DFT results

[r2SCAN+rVV10 with HSE06 band edges] chromium trioxide in Ama2, lithium interstitial (remark: further charges may be stable): E(+1/0) - E_VBM = 2.36 eV, E_CBM - E(+1/0) = 1.05 eV
[HSE06] MnSrGe in P4/nmm, (001) surface, outermost layer Sr, subsurface Ge, from the bulk band edges: ionization energy = 2.02 eV